Simulation summary

Crystal  Space group  Case  Theory  Remark  Result
B2MoV  Pmc2_1, orthorhombic  -  HSE06 hybrid DFT  -  theoretical band-gap energy 0.0 eV
CaMg4Au2  P42/mnm  -  PET-MAD-S 1.6 (machine-learned potential)  -  atomic volume 22 Å^3/atom
Cd3Hg3SeTe5  P3m1, trigonal  V_Cd× defect (site 2 of 3), supercell size: 36 atoms, reference: pure elements  DFT (PBEsol)  -  defect formation energy 2.4 eV
BiGaLaSb  C222_1, orthorhombic  -  r2SCAN+SOC  doubtful: it includes the strain energy of another functional's geometry  ΔEf -0.8 eV per atom
CaSb  P6_3/mmc, hexagonal  (10-10) surface, 4.1 Å thick film  HSE06 hybrid DFT  -  theoretical band-gap energy 0.0 eV
GaSiSr  I4_1md, tetragonal  Y_Sr defect, substitution level 1/10  rev-vdW-DF2  -  density of states N(E) averaged over approximately EF ± 0.4 eV 0.388 states/eV per atom
CrTi2MoN4  P3m1  (11-20) surface, 7.0 Å film  DFT (PBEsol)  -  mean distance to the closest neighbouring atom 1.992 Å; film thickness t from the outermost nuclear positions 5.599 Å; minimum distance between any two atoms 1.851 Å
Ta2Fe3Ga  P63/mmc  (10-10) surface, 8.3 Å film  r2SCAN meta-GGA  -  electron work function 4.4 eV
As3Se4  R-3m, rhombohedral  sheet, 2 ML  rVV10  -  theoretical band-gap energy 0.0 eV
Au2CaGe2  I4/mmm, tetragonal  Al_Ge defect, substitution level 1/10  PET-OMAD-S (machine-learned potential)  -  energy of substitution -0.4 eV
kesterite Cu2S4SnZn  -  P_S defect, substitution level 1/16  PET-MAD-S 1.6 (machine-learned potential)  -  energy of substitution 1.2 eV
Au4Ti  I4/m, tetragonal  -  r2SCAN meta-GGA  -  ΔEf -0.3 eV per atom
La6PS5  C2/m, monoclinic  (010) surface, 12.4 Å thick film  r2SCAN meta-GGA  -  electron work function 2.0 eV
Ta8Ti  I4/mmm, tetragonal  (110) surface, 13.9 Å thick film  HSE06 hybrid DFT  -  density of states N(E) averaged over approximately EF ± 0.2 eV 1.114 states/eV per atom
NdP  Fm-3m  Sc substituting for Nd, 1 in 16  DFT (PBEsol)  doubtful  total spin magnetic moment of the cell 44.78 μB; largest local magnetic moment (spin contribution) 3.008 μB
Li4S3OH4  Pm  -  r2SCAN meta-GGA  -  atomic volume 13 Å^3/atom